Simulation summary

compound & system & functional & result \\
\hline
layered hexagonal (held flat) Zn0.67Mg0.33O with Sr on 4.17% of the cation sites & stress-free, one quasi-random Zn30Mg16Sr2O48 cell & r2SCAN+rVV10 & mean Bader charge of Zn 1.29 e; mean Bader charge of Mg 1.74 e; mean Bader charge of Sr 1.50 e; mean Bader charge of O -1.45 e \\
Cd-substituted ZnS in the layered hexagonal phase, kept flat, with Cd at 25% cation-site occupancy & stress-free, one quasi-random Zn36Cd12S48 cell & r2SCAN+rVV10 & mean Bader charge of Zn 1.00 e; mean Bader charge of Cd 0.98 e; mean Bader charge of S -1.00 e \\